Q: What does r2SCAN+rVV10 give for Tl₂HgGeTe₄ [I4̄2m]?
A: The field gradient Vzz (Te) is 42.4 ×10²¹ V/m² and the field gradient's asymmetry (Te) is 0.74.

Q: What does r2SCAN meta-GGA give for Na3VO2S2 [Pbca]?
A: The electron mass (along b) is 13 m_e, the electron mass (along c) is 22 m_e and the electron mass (along a) is 24 m_e.

Q: What does r2SCAN+rVV10 shifted to the HSE06 gap give for Tl₂PbZrS₄ [C2/c]?
A: The refractive index at 589 nm (at 29° from c) is 3.37, the refractive index at 589 nm (at 10° from a) is 3.46 and the refractive index at 589 nm (along b) is 3.47.

Q: What does r2SCAN+rVV10 give for MnTaTe₄ [P2/m]?
A: The site moments (Mn) is 3.91 μB and the site moments (Ta) is 0.33 μB.

Q: What does r2SCAN+rVV10 give for CaZrSb [P4/nmm]?
A: The nearest neighbours (Zr–Sb) is 3.06 Å and the nearest neighbours (Ca–Sb) is 3.18 Å.

Q: What does r2SCAN meta-GGA give for Ti₄BBi₂ [I4/mcm]?
A: The quadrupole coupling size (B) is 1.15 MHz, the highest NQR line (B) is 0.574 MHz, the field gradient Vzz (Bi) is -15.5 ×10²¹ V/m², the field gradient's asymmetry (Bi) is 0.13, the quadrupole coupling size (Bi) is 159 MHz and the highest NQR line (Bi) is 26.4 MHz.

Q: What does r2SCAN+rVV10 give for Gd₂SiI₂ [P3̄m1]?
A: The band centre from the valence band top (filled shells, I 5p) is -3.33 eV.

Q: What does r2SCAN meta-GGA give for Hf₂Ni₁₂Si₇ [P3̄]?
A: The states at Fermi level with spin-orbit coupling is 0.51 per eV per atom and the cohesive energy with spin-orbit coupling is 5.36 eV/atom.